LDA predicts that Ge2SbAuTe5 in P3m1 (+2% biaxial strain in the (0001) plane) has a density of electronic states g(E) within roughly 0.2 eV on either side of the Fermi level of 0.630 states/eV per atom.